Simulation summary

BEEF-vdW predicts that a (311)-oriented surface of fluorite-type Al2Pt (14.2 Å thin film) has an electronic density of states near the Fermi level (within about 0.2 eV) of 0.435 states/eV per atom. HISS gives the (100) surface of Y4Ru3Ni (I4/mmm) (11.9 Å film) an electronic density of states near the Fermi level (within about 0.2 eV) of 0.441 states/eV per atom.